With DFT (LDA), we obtain for MgCN$_{2}$ (space group R$\bar{3}$m) (external pressure of 8 GPa) an electron effective mass m* of 0.90 m_e.